Calculated properties

Si, substitutional Ag atom (AgSi), charge +1 by DFT-PBEsol (remark: rough, as its electronic state depends on the k-points) → distance from Ag to Si (the 4 nearest Si) 2.45 Å
a-InGaZnO4 obtained at a quenching rate of 270 K ps⁻¹, Zn atom (bonded to 5 O; to 6 O without the defect; 2.28 Å from the defect) at interstitial H (charge -1; as a hydroxyl; nearest metals Zn at 2.2 Å, Zn at 2.3 Å, In at 2.5 Å, In at 2.6 Å and In at 2.7 Å) by DFT (r2SCAN) (remark: such values missed their lab check; a learned potential made the glass; metals trap two of the electrons, and in HSE06 such forms are almost never as stable as charge +1; includes a lasting rearrangement of the glass) → quadrupole coupling C_Q of ⁶⁷Zn -18.0 MHz, field-gradient asymmetry η 0.49
the gas-phase dissociation GeFI3 → GeFI2 + I by ωB97M-V//ωB97X-D3(BJ) (remark: not checked against measurements) → bond dissociation energy at 0 K 2.30 eV
Rh_4 cluster on a 1T-PtSe2 monolayer, lowest heaped or upright form by r²SCAN+rVV10 → shortest Rh-Rh distance within the cluster 2.49 Å, shortest distance to a surface Se atom 2.34 Å, net Bader charge on the cluster 0.30 e, net Hirshfeld spin moment on the cluster 3.5 μB, adhesion energy against the free cluster frozen in this shape (positive if bound) 5.76 eV
gaseous PN, name: phosphorus mononitride by ωB97M-V//ωB97X-D3(BJ) → change in the cation's energy on relaxing from the neutral's geometry 0.00 eV, change in the anion's energy on relaxing from the neutral's geometry -0.08 eV
ferroelectric orthorhombic HfO2, Ag interstitial defect (Ag_i) by DD-RSH-CAM (remark: a lower state may be missing; the carriers may be the host's own; less sure for a partly filled d or f shell; this method missed its lab check) → transition level above valence band (+3/+2) 1.15 eV, transition level below conduction band (+3/+2) 5.95 eV, transition level above valence band (+2/+1) 1.83 eV, transition level below conduction band (+2/+1) 5.27 eV, transition level above valence band (+1/-1) 5.27 eV, transition level below conduction band (+1/-1) 1.84 eV
β-ZrF4(100), reaction Zr* + F* + Ga(NMe2)3(g) → Zr(NMe2)* + GaF(NMe2)2(g) at a top Zr atom (originally bonded to 6 F), 1.54 nm² cell by rev-vdW-DF2//r²SCAN+rVV10 (remark: not checked against measurements) → reaction energy of the ligand's uptake -0.05 eV
the aqueous cleavage of the Si-N bond of Si(SiH3)(NH2)2-NHSiH3 (a cluster model of silicon-rich nitride) by F⁻, 3 further explicit waters, etchant at 1 mol/L, associative path by ωB97M-V/SMD//B3LYP-D4 (remark: this method missed its lab check; the change with temperature is unreliable; the vibrations don't confirm a saddle; ωB97M-V's Si-N barriers are far below those from measured etch rates) → Gibbs energy barrier at 80 °C (largest rise from the reactants or any minimum reached first) 88.5 kJ/mol, log10 of the Eyring rate per bond in s⁻¹ (80 °C, 1 mol/L of etchant) -0.2
one Sb atom on free-standing monolayer 1H-MoSe2 with two Se vacancies, one in each face and as close as they can be by rev-vdW-DF2 on r²SCAN+rVV10 geometries (remark: the same calculation in r2SCAN+rVV10 missed its lab check) → binding energy (at its deepest site, against the free atom, positive if bound) 3.08 eV, energy relative to the free atom (at the transition state for passing through) -0.91 eV, energy relative to an adatom on the pristine sheet (at its deepest site) -2.73 eV, energy relative to an adatom on the pristine sheet (at the transition state for passing through) -0.56 eV
the gas-phase reaction MoO2Cl2 + HF → MoO2FCl + HCl by transition-state theory on CCSD(T)//PBE0-D3(BJ) (remark: not checked against measurements; the barrier from the reactants' complex may be much higher) → log10 of the rate per molecule in s⁻¹ under 100 Pa of the co-reactant (200 °C) -2.4, log10 of the rate per molecule in s⁻¹ under 100 Pa of the co-reactant (300 °C) -1.5, log10 of the rate per molecule in s⁻¹ under 100 Pa of the co-reactant (400 °C) -0.9
SiO2 (amorphous, surface OH: 4.1 nm⁻²), band of the Si-O stretch of OH bonded to Si (mixed with the motion of the slab's own bonds; 2 modes per cell) at the reacting site after the step O-H* + Si(nPr)(OMe)3 → O-Si(nPr)(OMe)2* + MeOH, 1.5 nm² cell by rev-vdW-DF2 (remark: such values missed their lab check in r2SCAN+rVV10; one small patch, and a learned potential made the glass; the product may have lower forms; less sure, as it couples to atoms that were held) → harmonic wavenumber (intensity-weighted mean) 932 cm-1
gas-phase dissociation SiH3Ph → SiH2Ph + H by ωB97M-V//ωB97X-D3(BJ) (remark: not checked against measurements) → bond dissociation energy at 0 K 3.86 eV
Pca2₁ HfO2 with 12.5% Lu on cation sites, compensated by vacancies on 3.12% of O sites, stress-free, one quasi-random Hf28Lu4O62 cell by DFT (r2SCAN) → mean static permittivity (at fixed strain) 22.1, static permittivity along the long axis a (at fixed strain) 19.1, static permittivity along b (at fixed strain) 22.6, static permittivity along the polar axis c (at fixed strain) 24.6
bare Ru(0001), reaction Hf(NMe2)4 → Hf(NMe2)3* + NMe2* (Hf(NMe2)4 = tetrakis(dimethylamido)hafnium) at a full inhibitor layer of ethanethiol (bound by EtSH → C2H5S* + ½ H2; 6.3 per nm²), 1.57 nm² cell by optB88-vdW//r²SCAN+rVV10 (remark: not checked against measurements; a structure isn't fully relaxed; from a constrained structure, not a true saddle) → transition-state energy (relative to the separated reactants) 4.00 eV, activation barrier (from the adsorbed state) 4.78 eV, shift of the transition-state energy by the inhibitor (inhibited less uninhibited surface, each at its best site) 6.57 eV
aq. reaction producing CH3COOH + Ge(SiH3)(OSiH3)3 from CH3C(O)OOH + Ge(SiH3)2(OSiH3)2, undissociated molecules at 1 mol/L in pure water, no explicit solvent by ωB97M-V/C-PCM//B3LYP-D4 (remark: checked against only a few measurements) → Gibbs energy of reaction at 25 °C -459.3 kJ/mol
F segregant at the Σ11 (113)[1-10] STGB in fcc Rh, substituting for Rh 0.8 Å from the boundary plane, one solute atom per 0.84 nm² by DFT (r2SCAN) (remark: this method missed its lab check) → segregation energy from a substitutional site in bulk Rh (negative if bound) -0.81 eV
surface dissociation step CH3CN* + * → CH3C* + N* on Al/Ni-terminated NiAl(110) by rev-vdW-DF2 (remark: not checked against measurements) → reaction energy (each species adsorbed separately) 0.23 eV
the reaction CH4* → CH3* + H* on Al-terminated γ-TiAl(110) by r²SCAN+rVV10//rev-vdW-DF2 (remark: the same calculation in rev-vdW-DF2 missed its lab check; the slab's lower magnetic state isn't used) → activation barrier from the adsorbed reactant 1.52 eV, energy of the transition state relative to the gas-phase reactant 1.41 eV
IrO3 adsorbate on Ir(111) by rev-vdW-DF2 → shortest bond from adsorbate Ir to surface Ir 2.57 Å, shortest bond from adsorbate O to surface Ir 1.99 Å, longest Ir-O bond length within the adsorbate 1.86 Å
gas-phase reaction TiEtCl3 → TiHCl3 + C2H4 by CCSD(T)//PBE0-D3(BJ) (remark: not checked against measurements; the saddle lies below the separated products) → activation enthalpy at 298 K (one step) 138.5 kJ/mol
InGaZnO4 (R3m) doped with aluminum to 7.7×10²⁰ atoms/cm³ (6.25% of the indium sites), crystal with Ga and Zn in separate layers, periodic array of neutral dopants, at the undoped r2SCAN lattice, no spin-orbit coupling by TASK on r²SCAN geometries (remark: not checked against measurements) → band velocity relative to the undoped band's (corrected for the array's band folding, conduction band, at the level that one electron per dopant would reach) 0.99, spectral weight kept by the unfolded band (conduction band, at the level that one electron per dopant would reach) 99 %, share of the band on Al (conduction band, at the level that one electron per dopant would reach) 0.3 %, share of the band on the replaced atom before doping (conduction band, at the level that one electron per dopant would reach) 1.7 %
borophosphosilicate glass with three B and two P to 14 Si (modelled as Si28B6P4O75), reaction B-O + H2O → B-OH + H-O of one molecule with one B-O bond, at one 1.36 Å bond picked for a low product, with the attacked B bonded to 3 O, and the leaving O to 1 B and 1 Si at an angle of 149° to the bond by PBE0-D3(BJ) on r²SCAN+rVV10 geometries (remark: not checked against measurements; the glass is a bond-switching model) → energy of the molecule beside the bond before it reacts (relative to the free gas and the empty glass) -0.49 eV
aqueous [MoO3(C2H4O2)(H2O)]²⁻ ion, octahedral, singlet, ligand bound by 2 alcohol O; ligand, in any protonation state: ethylene glycol by B3LYP-D4/C-PCM with 12 explicit outer waters → mean bond length from Mo to the ligand's alcohol O 2.117 Å, mean bond length from Mo to oxo 1.757 Å, mean bond length from Mo to water 2.562 Å, number of hydrogen bonds donated to the outer waters 2, number of hydrogen bonds accepted from the outer waters 8
Si(OH)2F–OSi(OH)3 + H2O (aqueous Si–O cleavage assisted by H2SO4, SiO2 cluster model), 3 further explicit waters, etchant at 1 mol/L, its parts already together, associative path by PBE0-D3(BJ)/SMD//B3LYP-D4 (remark: this method missed its lab check) → Gibbs energy barrier at 25 °C (largest rise from the reactants or any minimum reached first) 59.5 kJ/mol, log10 of the Eyring rate per bond in s⁻¹ (25 °C, 1 mol/L of preassociated etchant) 2.4